| Crystal | Space group | System | Theory | Remark | Formation energy [eV] |
|---|---|---|---|---|---|
| Ti<sub>3</sub>VC<sub>2</sub>P<sub>2</sub> | P3m1 | Vac<sub>C</sub><sup>×</sup> defect (next to 6 Ti), relative to the pure elements, supercell of 32 atoms | SCAN+rVV10 | doubtful: it includes the strain energy of another functional's geometry | 2.70 |